Computed values

HLE16 gives the (010) surface of Cd4HgSeTe4 in Cm (6.8 Å film) an ionization energy of 6.65 eV.
GGA-PBEsol gives the (010) surface of O3VZn in Cmcm, #63 (10.2 Å film) an ionization energy of 5.05 eV.
HSE06+D3(BJ) gives a freestanding sheet of PtSe4Te in C2/m, #12 (3 layers) an ionization energy of 5.42 eV.
HSE12s gives the (010) surface of CuSnSbSe3 in P21/m (4.0 Å film) an ionization energy of 5.50 eV.
HISS predicts that the (010) surface of AsMgPSi in Cc, #9 (8.3 Å film) has an ionization energy of 5.90 eV.
DFT-LDA gives a (010) film of PbS2 (about 10 Å thick) an ionization energy of 4.47 eV.
r2SCAN+D3(BJ)-ATM predicts that the (100) surface of inverse perovskite GeOSr3 in Pnma, #62 (14.2 Å film) has an ionization energy of 1.84 eV.
DFT-LDA predicts that a freestanding sheet of S7SeSn3Ti in Pm, #6 (1 layer) has an ionization energy of 6.28 eV.
r2SCAN+D3(BJ) gives the (100) surface of Ag2GeS2Se in Cmc2_1, #36 (17.7 Å film) an ionization energy of 5.67 eV.
GGA-PBEsol gives the (100) surface of Cd2MgSSe2 in Immm, #71 (7.8 Å film) an ionization energy of 5.13 eV.
GGA-PBEsol gives a (010)-oriented film of BiSb3Te6 (about 8 Å thick (on the ordered crystal's own axes), with Se for the outermost Te) an ionization energy of 4.91 eV.
r2SCAN+D3(BJ) predicts that a freestanding sheet of HfS4Se2Sn2 in C2/m, #12 (2 layers) has an ionization energy of 6.33 eV.
GGA-PBEsol predicts that the (010) surface of double perovskite LuNbO6Sr2 (8.7 Å film) has an ionization energy of 5.64 eV.
r2SCAN+D4+SOC gives the (110) surface of NaCl-type BaPo (12.5 Å film) an ionization energy of 3.41 eV.
HSEsol gives the (010) surface of Se3Ti2 in P2_1/m, #11 (5.3 Å film) (remark: doubtful: this k-mesh is coarse for a metal) an ionization energy of 5.25 eV.
GAM gives the (10-10) surface of MgCdZnSe3 in P63mc (10.8 Å film) an ionization energy of 5.62 eV.
HSE predicts that the (010) surface of AuCs2CuSe2 in C2/m, #12 (10.8 Å film) has an ionization energy of 2.75 eV.
r2SCAN+rVV10 predicts that a neutral Se vacancy (V_Se) (next to 3 Al) in a sheet of AlInSe3 (45-atom cell) (remark: doubtful) has an ionization energy of 6.53 eV.
HSE gives the (10-10) surface of Al3AsSb2 in P6_3mc, #186 (11.0 Å film) an ionization energy of 5.20 eV.
vdW-DF3-opt1 predicts that the (10-10) surface of AuCs3O in P6_3/mmc, #194 (20.1 Å film) has an ionization energy of 3.18 eV.
HSE predicts that the (110) surface of Sr4PbS5 in I4/m (6.7 Å film) has an ionization energy of 4.46 eV.
GGA-PBEsol predicts that the (001) surface of BaSn2Te3 in C2/c (8.7 Å film) has an ionization energy of 4.37 eV.
HSE06+D3(BJ) gives a freestanding sheet of S2Ti in R3m, #160 (5 layers) (remark: doubtful: this k-mesh is coarse for a metal) an ionization energy of 6.43 eV.
TASK gives the (001) surface of AgCl3Na2 in I4/mmm, #139 (8.3 Å film) an ionization energy of 5.01 eV.
DFT-LDA predicts that the (10-10) surface of Br6CrLiRb2 in P-3m1, #164 (18.9 Å film) has an ionization energy of 5.20 eV.
GGA-PBEsol gives the (100) surface of Ag2CaSe4Si in I222, #23 (14.1 Å film) an ionization energy of 5.20 eV.
PBEsol+D3(BJ) predicts that the (100) surface of ordered HgSe0.4Te0.6 in I-4m2, #119 (9.0 Å film) has an ionization energy of 5.04 eV.
vdW-DF-cx gives the (110) surface of wolframite-type ScTaO4 in P2/c (11.0 Å film) an ionization energy of 6.63 eV.
HSE predicts that the (010) surface of CaO6V2 in C2/c, #15 (9.8 Å film) has an ionization energy of 8.93 eV.
WC gives the (010) surface of CdS2Te3Zn4 in Cm, #8 (4.2 Å film) an ionization energy of 5.69 eV.
GGA-PBEsol gives the (11-20) surface of InGa4As3Sb2 in R3m (8.4 Å film) an ionization energy of 4.78 eV.
GGA-PBEsol predicts that the (110) surface of ordered Hg0.5Zn0.5Se in I-42d, #122 (10.4 Å film) has an ionization energy of 5.47 eV.